Simulation summary

According to r2SCAN, Lu3AlN (Pm-3m) has an average volume per atom of 19.7 A^3/atom.
According to r2SCAN, barium triselenide (Aea2, No. 41) (remark: doubtful) has a static dielectric constant κ of 10.0.
At the r2SCAN level, IrIn6 (P4/mmm) (remark: without LO-TO splitting) shows an ω_max(Γ) of 158 cm⁻¹.
At the LDA level, TaV3Rh4 (I4/mmm) shows a density of electronic states g(E) within roughly 0.4 eV on either side of the Fermi level of 1.077 states/eV per atom.